Ta3B2 (space group No. 127), Nb-for-Ta substitution (NbTa) (12-fold site), 1 of 24 replaced | PBEsol | substitution energy 0.04 eV
Ga2Al3N5 (space group Imm2), Sn substituting for Al (site 2 of 2), 1 in 15 | PET-OMat-S (machine-learned potential) | substitution energy 3.66 eV
Ir4ScLa2Sb3 (space group No. 21), Cu-for-Ir substitution (CuIr) (site 1 of 3), 1 of 12 replaced | HSE06 | substitution energy 0.53 eV
InBi (space group P63mc), Sn substituting for Bi, 1 in 18 | HSE06 | substitution energy 0.45 eV
Sc2Si3 (space group No. 43), Lu-for-Sc substitution (LuSc), 1 of 12 replaced | SevenNet-l3i5 (machine-learned potential) | substitution energy 0.18 eV
Zn5Ag2Ru (space group No. 12), Mg-for-Zn substitution (MgZn) (next to 4 Ru and 8 Zn), 1 of 20 replaced | PET-OMAD-S (machine-learned potential) (remark: doubtful: the cell isn't fully relaxed) | substitution energy -0.04 eV
NiRuW2 (space group No. 123), Ir-for-Ru substitution (IrRu), 1 of 8 replaced | PBEsol | substitution energy -0.53 eV
SnSiGe2 (space group No. 156), Bi-for-Ge substitution (BiGe) (site 2 of 8), 1 of 24 replaced | MACE-MPA-0 (machine-learned potential) | substitution energy 0.82 eV
USi3 (space group No. 221), Zr-for-U substitution (ZrU), 1 of 8 replaced | PBEsol | substitution energy 0.48 eV
CdSnPAs (space group P1), Bi substituting for P, 1 in 10 | HSE06 (remark: doubtful: it includes the strain energy of another functional's geometry) | substitution energy 0.73 eV
In2SeS (space group No. 156), As-for-Se substitution (AsSe) (site 2 of 3), 1 of 9 replaced | PET-OMat-S (machine-learned potential) (remark: doubtful: it includes the strain energy of another functional's geometry) | substitution energy 1.65 eV
Al3NPAs (space group No. 1), Sb-for-P substitution (SbP) (site 2 of 2), 1 of 8 replaced | r²SCAN+SOC (remark: doubtful: it includes the strain energy of another functional's geometry) | substitution energy 2.18 eV